Simulation summary

compound & system & functional & remark & mean absolute ⁶⁷Zn NQCC (C_Q) across 10 sites where that atom is Zn [MHz] & smallest absolute ⁶⁷Zn quadrupole coupling constant C_Q among 10 sites occupied by Zn [MHz] & highest absolute value of C_Q(⁶⁷Zn) across 10 Zn-occupied sites [MHz] & 1σ scatter of absolute ⁶⁷Zn C_Q values over 10 sites occupied by Zn [MHz] \\
\hline
amorphous InGaZnO4 of low density (5.53 g/cm³) & metal with a share of the trapped electrons at an O vacancy holding one H (charge -1; with two electrons trapped on metals) & r2SCAN meta-GGA & such values missed their lab check; a learned potential made the glass; some sites may ionize in a larger cell; some sites aren't minima in HSE06; some sites include a lasting rearrangement of the glass; most sites are probably less stable than at charge +1 & 33.2 & 17.5 & 50.0 & 10.0 \\